DFT results

Ca1 Cs1 Sb1 (P4/nmm) by HSE06 -> theoretical E_gap 2.35 eV
Ni2 S1 (Cmc21) by r2SCAN -> theoretical E_gap 0.00 eV
Cr1 Ge1 Rh2 (Fm-3m) by HSE06 -> theoretical E_gap 0.00 eV
B1 Cs1 Se3 (P21/c) by HSE06 -> theoretical E_gap 2.64 eV
Rb3NdDy2S6 (C2/m) by HSE06 (remark: 4f levels left out) -> theoretical E_gap 3.16 eV
Br6 Cs2 Fe1 Pb1 (Immm) by HSE06 -> theoretical E_gap 3.26 eV
Ho1 Rb2 Sm1 Te4 (P2/m) by HSE06 (remark: 4f levels left out) -> theoretical E_gap 1.90 eV
Ba1 Mn1 S2 (P4/nmm) by HSE06 -> theoretical E_gap 2.06 eV